Computed values

r2SCAN gives Pd₇Au₅ (100) [C2/m, monoclinic] (film 12.8 angstroms in thickness) an average DOS within approximately ±0.2 eV of the Fermi level of 1.184 states/eV per atom. PBEsol predicts that Hf₄PdCu (110) [P4/mmm, tetragonal] (film 11.2 angstroms in thickness) has an average DOS within approximately ±0.2 eV of the Fermi level of 0.773 states/eV per atom. N12 gives the (010) surface of La2PtCuGe4 [Amm2] (6.5 Å film) an average DOS within approximately ±0.2 eV of the Fermi level of 0.711 states/eV per atom. AM05 gives PdZn₅ [Cmmm, orthorhombic] an average DOS within approximately ±0.2 eV of the Fermi level of 0.241 states/eV per atom.